Compound & Case & Theory & Remark & Result \\
\hline
wurtzite CoO(0001) with 5.7 bridging OH per nm² (a model of native cobalt oxide) & reaction C3H9OSi* + H* → C3H10OSi at a full inhibitor layer of (dimethylamino)trimethylsilane (bound by SiMe3(NMe2) + H* → SiC3H9* + C2H7N; 2.8 per nm²), 1.40 nm² cell & transition-state theory on optB88-vdW//r2SCAN+rVV10 & r2SCAN+rVV10 missed its lab check on layers' densities and losses; the saddle may be that of another motion; this method nearly closes the oxide's gap & log10 of the net rate per site in s⁻¹, ignoring competing reactions (150 °C) -5.3; log10 of the net rate per site in s⁻¹, ignoring competing reactions (250 °C) -0.7; log10 of the net rate per site in s⁻¹, ignoring competing reactions (350 °C) 2.3; log10 of the net rate per site in s⁻¹, ignoring competing reactions (450 °C) 4.5 \\
TiN(100) (clean surface) & dicarbonyl(cyclopentadienyl)(ethyl)ruthenium adsorbed, 1.16 nm² cell, gas at 10 Pa & transition-state theory on r2SCAN+rVV10 & not checked against measurements & log10 of the equilibrium fractional coverage by the intact molecule, ignoring reactions (250 °C) 0.0 \\
amorphous Al$_2$O$_3$ with 7.2×10¹⁴ OH/cm² & reaction WF6 → WF5* + F* at a full inhibitor layer of (dimethylamino)trimethylsilane (bound by SiMe3(NMe2) + H* → SiC3H9* + C2H7N; 2.7 per nm²), 1.11 nm² cell, gas at 10 Pa & transition-state theory on optB88-vdW//r2SCAN+rVV10 & not checked against measurements; one patch of a glass that a learned potential made; the slab has a lower form; with estimated vibrations & log10 of the rate constant of the reaction from the adsorbed state in s⁻¹ (400 °C) 0.4 \\
bare Ru(0001) slab & reaction HfCp2Me2 → C12H15Hf* + H* (by C-H scission; HfCp2Me2 = bis(cyclopentadienyl)dimethylhafnium) at a full inhibitor layer of acetic acid (bound by AcOH → C2H3O2* + ½ H2; 7.6 per nm²), 1.57 nm² cell, gas at 10 Pa & transition-state theory on r2SCAN+rVV10 & not checked against measurements; a surface atom is drawn up, over an unknown barrier; from a constrained structure, not a true saddle; the inhibitors move aside, over an unknown barrier; with estimated vibrations & log10 of the prefactor of the reaction from the adsorbed state in s⁻¹ (250 °C) 10.6; log10 of the rate constant of the reaction from the adsorbed state in s⁻¹ (250 °C) -45.6 \\